{"compound": "In3GaP4", "space_group": "P-43m", "method": "DFT-LDA", "remark": "doubtful: it includes the strain energy of another functional's geometry", "mixing energy relative to InP and GaP in the F-43m structure [meV/atom]": 15.91}